compound; space group; method; remark; excess enthalpy over a mechanical mixture of P-1 Hg3As2Cl2 and P-1 Hg3P2Cl2 [meV atom⁻¹]
triclinic Hg6AsP3Cl4; P1, No. 1; PET-OMat-S (machine-learned potential); doubtful: it includes the strain energy of another functional's geometry; 2.242